Benchmark for LiTlO2 (I41/amd)

Lattice constant a
- calculated, r2SCAN meta-GGA: 4.574 Å
- lab: 4.547 Å (β, tetragonal α-LiFeO2 type, X-ray diffraction)

Lattice constant c
- calculated, r2SCAN meta-GGA: 9.115 Å
- lab: 9.255 Å (β, tetragonal α-LiFeO2 type, X-ray diffraction)